Simulation summary

SiF2CH3 adsorbed on Co/Si-terminated CoSi(100) by rev-vdW-DF2 => d<sub>min</sub>(Si–Co), adsorbate Si to surface Co 2.25 angstrom, internal C-H bond length of the adsorbate 1.10 angstrom, internal C-Si bond length of the adsorbate 1.87 angstrom, internal Si-F bond length of the adsorbate 1.63 angstrom
Co/Si-terminated CoSi<sub>2</sub>(110) with adsorbed SiH<sub>2</sub>I by rev-vdW-DF2 => d<sub>min</sub>(Si–Co), adsorbate Si to surface Co 2.25 angstrom, d<sub>min</sub>(I–Co), adsorbate I to surface Co 2.66 angstrom, internal Si-H bond length of the adsorbate 1.50 angstrom, internal Si-I bond length of the adsorbate 2.71 angstrom
SiH2(NMe2)2 adsorbed on bare Co(0001), adsorbed as the whole molecule, 1.19 per square nanometre by rev-vdW-DF2 (remark: at best metastable, as a reacted form is lower in r2SCAN+rVV10) => d<sub>min</sub>(Si_ads-Co_surf) 2.22 angstrom